Calculated properties

| Compound | Symmetry | Functional | Bulk modulus B0 [GPa] |
|---|---|---|---|
| ordered MoS1.75Te0.25 | P3m1 | r2SCAN+D3(BJ) | 57 |